DFT results

chalcopyrite CuGaS2 (I-42d), carriers: electrons
functional: full matrix elements in PBEsol, on HSE06's bands
full-matrix-element electron mobility: 880 cm²/Vs